## Tl5S2Br (I4/mcm), start: r²SCAN
GW (G0W0@r²SCAN) results
calculated bandgap energy: 1.03 eV

## MgBe4O5 (I-4)
r2SCAN meta-GGA results
density: 3.03 g/cm3
signed distance to the hull of all other phases (positive above): 98 meV/atom
atomisation energy per atom: 5.99 eV per atom

## manganese(II) chloride (P-31m)
r2SCAN meta-GGA results
net magnetic moment μ: 0.56 μ_B/atom

## LaYV2O8 (I-4m2), start: r²SCAN
G0W0@r²SCAN results
smallest direct quasiparticle gap from G0W0 on top of r2SCAN: 5.19 eV
smallest vertical gap minus band gap by single-shot GW on r2SCAN orbitals: 0.05 eV

## ScHfFe3Ga (P-3m1)
r2SCAN meta-GGA results
ΔHf: -0.33 eV per atom

## Ni6BeP2 (P-62m)
r2SCAN meta-GGA results
ΔHf: -0.46 eV per atom

## Li8MgGe (R-3m)
DFT (PBE) results
net magnetic moment μ: 0.00 μ_B/atom

## ordered Hf0.5Ti0.5TaO3 (P-1)
DFT (PBE) results
net magnetic moment μ: 0.00 μ_B/atom

## Tl2PtCl4 (P4/mmm)
r²SCAN+rVV10 results
density: 6.00 g/cm3
signed distance to the hull of all other phases (positive above): 41 meV/atom
atomisation energy per atom: 3.27 eV per atom

## Sr4Cu3GaO8 (I4/mmm)
r2SCAN meta-GGA results
net magnetic moment μ: 0.00 μ_B/atom

## MnTaO3F (Pmn21)
r²SCAN+U results
ΔHf: -2.95 eV per atom

## NpPtBi (F-43m)
r2SCAN meta-GGA results
density: 13.49 g/cm3
signed distance to the hull of all other phases (positive above): -144 meV/atom
atomisation energy per atom: 5.02 eV per atom
density of states at the Fermi level: 0.03 per eV per atom